SrCaRuTaO6 in F-43m | PBEsol | DOS within ~0.2 eV of E_F 0.340 states/eV per atom | spin polarization ratio near the Fermi energy -56.51 % | highest spin moment of any atom 0.691 μB
ZrMoS4 in P-6m2 | AM05 (remark: doubtful) | DOS within ~0.2 eV of E_F 0.167 states/eV per atom
hcp Mg in P63/mmc | PBE | DOS within ~0.2 eV of E_F 0.409 states/eV per atom | average band velocity magnitude at E_F 9.234 10⁵ m/s | Hill shear modulus 18.66 GPa | polycrystalline Young's modulus (Hill) 47.90 GPa | C11 60.01 GPa | C12 26.35 GPa [measured: shear modulus 17 GPa (298 K, annealed), Young's modulus 44.7 GPa, C11 59.4 GPa (hcp, single crystal, 300 K), C12 26.2 GPa (hexagonal, single crystal, 293 K, ultrasonic)]
HfPt3Si4 in Pm | r²SCAN+rVV10 | DOS within ~0.2 eV of E_F 0.437 states/eV per atom
W4Ag in Fmmm, ε_biax = +1.2% in the (001) plane | PBEsol | DOS within ~0.2 eV of E_F 0.561 states/eV per atom
VW3MoC4N in Cm, +1.5% uniaxial strain along [100] | SCAN | DOS within ~0.2 eV of E_F 0.147 states/eV per atom
TaNbN2 in P-6m2 | PBE | DOS within ~0.2 eV of E_F 0.196 states/eV per atom | average band velocity magnitude at E_F 4.430 10⁵ m/s
NbWTaSi6 in Fmm2 | PBEsol | DOS within ~0.2 eV of E_F 0.262 states/eV per atom
Cs2AgTiF6 in Fm-3m | PBEsol (remark: doubtful: the average over energy may be far from the value at the Fermi level itself, and can even change the other way) | DOS within ~0.2 eV of E_F 0.769 states/eV per atom
ScGe in Cmcm | PBE | DOS within ~0.2 eV of E_F 0.519 states/eV per atom | average band velocity magnitude at E_F 4.348 10⁵ m/s | ħω_p (directional average) 3.816 eV | ρ_0λ averaged over transport directions 15.85 10⁻¹⁶ Ω m²
SrCaAl2O6 in P4/mmm, uniaxial [001] strain of +1.5% | PBE | DOS within ~0.2 eV of E_F 0.645 states/eV per atom | E_strain 1.594 meV/atom | applied uniaxial stress (σ > 0 for tension) 3.111 GPa
Zr2VS4Se2, sheet | LDA | DOS within ~0.2 eV of E_F 0.505 states/eV per atom | spin polarization ratio near the Fermi energy 89.96 % | highest spin moment of any atom 0.996 μB